{"compound": "F7 Na1 Y2", "space_group": "R-3m, No. 166", "method": "r²SCAN", "shear modulus [GPa]": 35, "Young's modulus [GPa]": 89}
{"compound": "L10 TiGa", "space_group": "P4/mmm, No. 123", "method": "r²SCAN", "shear modulus [GPa]": 81, "Young's modulus [GPa]": 201}
{"compound": "Na1 Nb5 Se8", "space_group": "C2/m, No. 12", "method": "r²SCAN", "shear modulus [GPa]": 35, "Young's modulus [GPa]": 91}
{"compound": "B2 IrAl", "space_group": "Pm-3m, No. 221", "method": "r²SCAN", "shear modulus [GPa]": 131, "Young's modulus [GPa]": 335}
{"compound": "Li4Sn", "space_group": "R-3m", "method": "r²SCAN", "shear modulus [GPa]": 15, "Young's modulus [GPa]": 38}
{"compound": "Al2(C8H22N2)(PO4)2F2", "space_group": "P-1", "method": "r2SCAN+D4", "shear modulus [GPa]": 8, "Young's modulus [GPa]": 20}
{"compound": "Ti4SiN2", "space_group": "Cmcm", "method": "r²SCAN", "shear modulus [GPa]": 118, "Young's modulus [GPa]": 298}
{"compound": "La1 Ni1 O6 Ru1 Sr1", "space_group": "Pc, No. 7", "method": "r²SCAN", "shear modulus [GPa]": 71, "Young's modulus [GPa]": 186}
{"compound": "lithium nickel phosphate (LiNiPO4)", "space_group": "Pnma, No. 62", "method": "r2SCAN+U", "shear modulus [GPa]": 68, "Young's modulus [GPa]": 170}
{"compound": "Gd1 Ru1 Sn1", "space_group": "P-62m, No. 189", "method": "r²SCAN", "shear modulus [GPa]": 28, "Young's modulus [GPa]": 76}
{"compound": "double perovskite Ba2ScTaO6", "method": "r²SCAN", "shear modulus [GPa]": 103, "Young's modulus [GPa]": 255}
{"compound": "N2 Ta1 Y1", "space_group": "Pnma, No. 62", "method": "r²SCAN", "shear modulus [GPa]": 154, "Young's modulus [GPa]": 378}
{"compound": "F6 Ga1 K1 Ni1", "space_group": "P312, No. 149", "method": "r2SCAN+U", "shear modulus [GPa]": 19, "Young's modulus [GPa]": 50}
{"compound": "Hf2 Re1 Zn1", "space_group": "Fm-3m, No. 225", "method": "r²SCAN", "shear modulus [GPa]": 69, "Young's modulus [GPa]": 183}
{"compound": "sodium orthoplumbate (Na4PbO4)", "space_group": "Cmcm, No. 63", "method": "r²SCAN", "shear modulus [GPa]": 21, "Young's modulus [GPa]": 56}
{"compound": "Cl1 Cs3 S1", "space_group": "Pnma, No. 62", "method": "r²SCAN", "shear modulus [GPa]": 5, "Young's modulus [GPa]": 13}
{"compound": "Ga7Te10", "space_group": "R32", "method": "r2SCAN+rVV10", "shear modulus [GPa]": 18, "Young's modulus [GPa]": 43}
{"compound": "AuBe5-type HfNi5", "method": "r²SCAN", "shear modulus [GPa]": 101, "Young's modulus [GPa]": 260}
{"compound": "As1 Nd4 Te3", "space_group": "Cmmm, No. 65", "method": "r2SCAN+rVV10", "shear modulus [GPa]": 34, "Young's modulus [GPa]": 87}
{"compound": "C1 Mn3 Si1", "space_group": "Cmcm, No. 63", "method": "r²SCAN", "shear modulus [GPa]": 91, "Young's modulus [GPa]": 235}
{"compound": "F5 K2 Na1 O1 Ti1", "space_group": "I4, No. 79", "method": "r²SCAN", "shear modulus [GPa]": 27, "Young's modulus [GPa]": 69}
{"compound": "Fe7 Ni5", "space_group": "P4/mmm, No. 123", "method": "r²SCAN", "shear modulus [GPa]": 37, "Young's modulus [GPa]": 105}
{"compound": "P3 Sc7", "space_group": "P6_3mc, No. 186", "method": "r2SCAN+rVV10", "shear modulus [GPa]": 50, "Young's modulus [GPa]": 126}
{"compound": "Cl3 O1 Tb2", "space_group": "C2/m, No. 12", "method": "r2SCAN+rVV10", "shear modulus [GPa]": 26, "Young's modulus [GPa]": 65}